Computed values

We ran DD-r2SCANH on neutral Y on the Sc site (YSc) (site 2 of 3) in YSc3In3N7 (space group #8) (periodic cell with 42 atoms) and found that its calculated largest energy gap near the Fermi level is 2.649 eV and its calculated ε(lowest unoccupied) − ε(highest occupied) is 2.649 eV.
We ran vdW-DF-cx on a TaIrCo(10-10) slab (space group #194) (7.3 Å thick layer) (remark: doubtful: it includes the strain energy of another functional's geometry) and found that its E_surf is 3.01 J/m².
When Mg substituting for Zn (MgZn) in SrLa3Zn2 (space group #123) (1 out of 8) is calculated with BEEF-vdW (remark: doubtful: it includes the strain energy of another functional's geometry), the ΔE_sub is 0.55 eV.
When a BaMn3As3(0001) slab (space group #176) (6.1 Å thick layer) is calculated with DFT (PBEsol), the E_surf is 1.22 J/m².
We ran DFT (r2SCAN) on Ge substituting for As (GeAs) in Y4SbAsSe2 (space group #10) (1 out of 4) and found that its unit cell dimension a is 7.205 angstrom, its unit cell dimension b is 4.174 angstrom, its cell parameter along the c axis is 7.266 angstrom, its mean dopant–neighbour distance over the 6 closest atoms is 2.873 angstrom and its relative change in mean atomic volume is 0.388 %.
When a neutral Lu vacancy (VLu) in LuB2C (space group #55) (periodic cell with 32 atoms) is calculated with DFT-LDA, the electronic density of states near the Fermi level (within about 0.4 eV) is 0.185 states/eV per atom.
When a neutral Sn vacancy (7-fold site) in Zr2Ni3Sn2 (space group R3m) (28-atom cell, from the pure elements) is calculated with PET-OMAD-S (machine-learned potential), the defect formation enthalpy ΔHf is 2.59 eV.
We ran DFT (PBEsol) on Co8Pt (space group #139) and found that its magnetic moment is 1.51 μB per atom.